DFT results

According to vdW-DF2, a (110) thin film of Hf5RuRh4 intermetallic (≈9-Å-thick layer) has a density of states within about 0.2 eV of the Fermi level of 0.629 states/eV per atom. At the GGA-PBEsol level, the (10-10) surface of CaMgIn [P-62m] (20.7 Å film) (remark: doubtful) shows a density of states within about 0.2 eV of the Fermi level of 0.599 states/eV per atom. According to HSE12, the (110) surface plane of NbNiCuAl intermetallic [F-43m, cubic] (slab thickness = 10.6 Å) has a density of states within about 0.2 eV of the Fermi level of 0.210 states/eV per atom. According to HSE, the (110) surface plane of Au2Ag8Zn intermetallic [C2/m, monoclinic] (slab thickness = 7.8 Å) (remark: doubtful) has a density of states within about 0.2 eV of the Fermi level of 0.234 states/eV per atom. According to LDA, an isolated sheet of ruthenium iodide (RuI3) [R-3, rhombohedral] (5 ML) has a density of states within about 0.2 eV of the Fermi level of 1.132 states/eV per atom. According to r²SCAN, the (100) surface of Au4InSnSb2 [I4/mmm] (11.3 Å film) (remark: doubtful) has a density of states within about 0.2 eV of the Fermi level of 0.409 states/eV per atom. According to HSE, lanthanum cobalt germanide (LaCoGe2) [Cmcm, orthorhombic] has a density of states within about 0.2 eV of the Fermi level of 0.384 states/eV per atom. At the GGA-PBEsol level, the (110) surface plane of TaCo2Ga intermetallic [Fm-3m, cubic] (slab thickness = 6.2 Å) shows a density of states within about 0.2 eV of the Fermi level of 0.833 states/eV per atom and a spin polarisation near the Fermi level of -1.80 %. At the r²SCAN level, the (100) surface plane of RuIr5 intermetallic [Cmmm, orthorhombic] (slab thickness = 5.7 Å) shows a density of states within about 0.2 eV of the Fermi level of 1.123 states/eV per atom. According to r²SCAN, a sheet of HfTiSe3Te [Pm] (1 layer) has a density of states within about 0.2 eV of the Fermi level of 0.227 states/eV per atom. At the r2SCAN+SOC level, the (11-20) surface plane of BaZn2Al intermetallic [R-3m, rhombohedral] (slab thickness = 8.8 Å) shows a density of states within about 0.2 eV of the Fermi level of 0.649 states/eV per atom. At the HISS level, the (100) surface plane of zirconium titanium silicide (Zr2TiSi2) [P4/mbm, tetragonal] (slab thickness = 6.8 Å) shows a density of states within about 0.2 eV of the Fermi level of 0.861 states/eV per atom. According to GGA-PBEsol, the (001) surface of TiAl8 [I4/mmm] (5.8 Å film) (remark: doubtful) has a density of states within about 0.2 eV of the Fermi level of 0.604 states/eV per atom. According to optPBE-vdW, the (10-10) surface plane of Ge2 Ni6 Si1 [P-62m, hexagonal] (slab thickness = 22.2 Å) has a density of states within about 0.2 eV of the Fermi level of 0.423 states/eV per atom. According to r²SCAN, ScMo5 intermetallic [Cmmm, orthorhombic] has a density of states within about 0.2 eV of the Fermi level of 0.551 states/eV per atom. At the r²SCAN level, a (100) thin film of calcium vanadium oxide (CaVO3) (around 8 angstroms thick, outermost oxygen swapped out for sulfur) (remark: doubtful) shows a density of states within about 0.2 eV of the Fermi level of 0.173 states/eV per atom and a spin polarisation near the Fermi level of 99.76 %.